With DFT-r2SCAN, we obtain for monoclinic VCsN2 in C2/c a lattice thermal conductivity along the most conductive direction at 300 K (BTE, r2SCAN) of 30.29 W/mK. With DFT-r2SCAN, we obtain for rhombohedral NbYN2 in R3m a lattice thermal conductivity along the most conductive direction at 300 K (BTE, r2SCAN) of 60.14 W/mK and a r2SCAN-calculated κ_ph/CLTE at T = 300 K of 9.75 MW/m.